Calculated properties

compound & symmetry & theory & mean interband ε2 from 800 to 2500 nm \\
\hline
Hf₅MgZn₆ & Immm, orthorhombic & r2SCAN & 33 \\
Ag₃F₁₂Li₄Rb & Im-3, cubic & r2SCAN & 0.03 \\
Au₂Pd₆Sb & C2/m, monoclinic & r2SCAN & 57 \\
AgMgPt₂ & I4/mmm, tetragonal & r2SCAN & 22 \\
NbPdPt & Imm2, orthorhombic & r2SCAN & 25 \\
Ga₃Mg₃Pd₂Ru & P-62m, hexagonal & r2SCAN & 58 \\
B₂Rh₃ & Fdd2, orthorhombic & r2SCAN & 34 \\
NiSc₅Zn₄ & P4/mmm, tetragonal & r2SCAN & 14 \\
Mn₂NRuZn & P4/mmm, tetragonal & r2SCAN & 23 \\
AsCaSc & I4/mmm, tetragonal & r2SCAN & 7.8 \\
Al₇Cu₅Zr & Imm2, orthorhombic & r2SCAN & 42 \\
Nd2AuP3 & Pnma & r2SCAN & 14 \\
Ag₂Au₆Pt & C2/m, monoclinic & r2SCAN & 22 \\
Ge₂SSeY₄ & P2/m, monoclinic & r2SCAN & 13 \\
Ta₃TiW₄ & Immm, orthorhombic & r2SCAN & 33 \\
MgSe₈Ta₄ & P6₃/mmc, hexagonal & r2SCAN & 4.6 \\
IrNiTiZn & I-4m2, tetragonal & r2SCAN & 26 \\
CdPd₂Yb₂ & P4/mbm, tetragonal & r2SCAN & 52 \\
Mg₃Pd₁₂W & P4/mmm, tetragonal & r2SCAN & 55 \\
AlGaRh₄Sc₂ & P4/mmm, tetragonal & r2SCAN & 41 \\
Y4NiB14 & P4/mnc & r2SCAN & 30 \\
RhTiZn₂ & P2₁/m, monoclinic & r2SCAN & 42 \\
CHf₂ & Pnma, orthorhombic & r2SCAN & 27 \\
CuHf₄Ru & P4/mmm, tetragonal & r2SCAN & 32 \\
Ge₂LaPaPt₂ & P-3m1, trigonal & r2SCAN & 31 \\
Ba₂Pd₂Sr₃ & C2/m, monoclinic & r2SCAN & 28 \\
Au₃In & I4/mmm, tetragonal & r2SCAN & 23 \\
B₆NbTa₂Ti₂ & Cmmm, orthorhombic & r2SCAN & 37 \\
Ag₂Au₆Si & P-62m, hexagonal & r2SCAN & 54 \\
Mg₄MnN₈Ta₃ & R-3m, rhombohedral & r2SCAN & 3.7 \\
Cu₂PPd₂ & Ccc2, orthorhombic & r2SCAN & 29 \\
Ir₂Ta₃Ti₃ & R32, rhombohedral & r2SCAN & 50 \\